{"compound": "MgCdZn4O6", "space_group": "Cm", "method": "r²SCAN", "remark": "doubtful: it includes the strain energy of another functional's geometry", "mixing energy relative to MgZn₂O₃ and CdZn₂O₃ in the Cmc21 structure [meV atom⁻¹]": 10.77}